First-principles data

- Cr2GeO6 (P42/mnm): r2SCAN+U average volume per atom 9.4 Å³ per atom